Formula & Symmetry & Case & Theory & Remark & Result & experiment \\
\hline
ZrW3GeSi4 & #8 & - & PBEsol & - & mean atomic volume 14.8 Å3/atom & - \\
Nb5TaP6 & #44 & - & PBEsol & - & density of states N(E) averaged over approximately EF ± 0.4 eV 0.255 states/eV per atom & - \\
In5PAs4 & #160 & - & SevenNet-l3i5 (machine-learned potential) & without LO-TO splitting & highest Γ-point phonon frequency 311 cm⁻¹ & - \\
Hf2CN & #5 & carbon-site sulfur (site 3 of 3), 1 in every 9 substituted & revTPSS & - & density of states N(E) averaged over approximately EF ± 0.4 eV 0.225 states/eV per atom & - \\
Mo4S2AsTe5 & Cm & middle pair & r2SCAN & doubtful: the moment doesn't fit the electron count, so bands are partly filled on this k-mesh & net spin magnetisation per cell 1.004 μB; largest local magnetic moment (spin contribution) 0.165 μB & - \\
B2 AlRu & #221 & (110)-oriented surface, slab thickness = 4.2 Å & PBE & - & density of states N(E) averaged over approximately EF ± 0.2 eV 1.573 states/eV per atom & - \\
Pb3C2Ge & P3m1 & - & PBE & - & formation energy per atom 1.16 eV per atom & - \\
PtS2 & #164 & 2D form, 1L & PBE & - & E_vac − E_VBM 6.16 eV & - \\
GaInSc2O6 & #164 & neutral gallium self-interstitial, 30-atom supercell & PBE & - & maximum atomic displacement in the host lattice 1.132 Å & - \\
GeSi5N8 & #82 & neutral germanium antisite on the silicon site (site 2 of 2), 28-atom cell, chemical potentials of the pure elements & RPBE & doubtful: it includes the strain energy of another functional's geometry & defect formation enthalpy ΔHf 2.75 eV & - \\
HfZrRu2Sb2 & R3m & (11-20) surface, 6.6 Å film & PBE & doubtful: the cell's symmetry or starting geometry may have kept it from a lower structure & density of states N(E) averaged over approximately EF ± 0.2 eV 1.176 states/eV per atom & - \\
NiCo & #166 & (10-10)-oriented surface, slab thickness = 5.6 Å & PBEsol & - & work function φ 4.81 eV & - \\
In & - & (0001) thin film, approximately 14 Å thick & LDA & - & work function φ 4.07 eV & - \\
Be2CaGe2 & #129 & - & LDA & - & cell length a 3.943 Å; c lattice constant 9.659 Å; calculated density 4.498 g/cm³; mean NN distance 2.439 Å; minimum nearest-neighbour distance 2.242 Å & a = 4.02, c = 9.92 Å (Be2CaGe2 type, X-ray diffraction), density = 4.21 g/cm³ (Be2CaGe2 type, X-ray diffraction) \\
Ni3Pd2 & #71 & (001)-oriented surface, slab thickness = 13.5 Å & PBE & - & work function φ 4.64 eV & - \\
MoSeTe & #186 & 2D form, 2 monolayers & LDA & doubtful & E_vac − E_VBM 5.75 eV & - \\